According to HSEsol, CaInSrTe4Y in P2/m has an energy of formation of -1.5 eV/atom.

At the Meep, on r2SCAN+rVV10 with the gap of HSE06 level, Ge2Sc2Se5 in P-3m1 shows a wire-grid extinction ratio at 365 nm of 41.4 dB and a wire-grid transmittance at 365 nm of 64 %.